DFT results

γ-Sr3WO6, neutral O vacancy defect (Vac_{O}) by r²SCAN => net moment change per monovacancy (ΔM_vac) 0.00 μ_B